hydroxylated monoclinic ZrO$_{2}$($\bar{1}$11) slab with 2.3 terminal OH, 2.3 bridging OH and 2.3 H$_{2}$O per nm² of surface, etch step *Zr + *OH + HF(g) + HF(g) → *Zr-F + HF(g) + H2O(g) (HF turning OH into H2O, with a second HF as the proton's relay), 1.33 nm² surface cell by r²SCAN+rVV10 (remark: the saddle covers only a later part of the step; charges from the smooth valence density) → AIM atomic charge of the reacting Zr at the TS geometry 2.68 e, AIM atomic charge of the reacting O at the TS geometry -1.34 e